Simulation summary

Formula	Symmetry	Method	Remark	Magnetic moment [μB/atom]
FeSiTa4	P4/mcc	r²SCAN	-	0.00
Mg2O24S6SnTi	R3	r²SCANh	-	0.00
Ba2PrRuO6	C2/m	r²SCAN+rVV10	4f moments left out	0.00
LaMo8O48Sc15	Fmm2	r²SCANh	-	0.00
FePd8	I4/mmm	r²SCAN	-	0.70
CdZn3S4	P-43m	r²SCAN	-	0.00
BiGaSn2	R3m	r²SCAN	-	0.00
Sn3Sr	R-3m	PBEsol	-	0.00
matlockite-type BaClF	-	r²SCAN+rVV10	-	0.00
O16RhZn15	Cm	r²SCANh	the magnetic order is undecided	0.09
CaFe2O4-type CaGa2O4	-	r²SCAN	-	0.00
Ba2Bi3Ca2	C2/m	r²SCAN+rVV10	-	0.00
GeNdRu	P4/nmm	r²SCAN	4f moments left out	0.00
BaTa6O16	Amm2	r²SCAN	-	0.00
BaCu3Ga2	Cmcm	r²SCAN	-	0.00
BaIn2Pt2	I4/mmm	r²SCAN+rVV10	-	0.00
Dy2PdTb	Pnma	PBEsol	4f moments left out	0.00
HgBiP	P3m1	r²SCAN+rVV10	-	0.00
FeNiPt2	P4/mmm	r²SCAN	-	1.29
Ca2InN	P63/mmc	r²SCAN	-	0.00
Zr8SbSi7O32	I-4	PBE0	the magnetic order is undecided	0.02
ikunolite (Bi4S3)	-	r²SCAN+D4	-	0.00
LiLaSb	P4/nmm	optB88-vdW	-	0.00
Pb2MgO3	Pnma	r²SCAN	-	0.00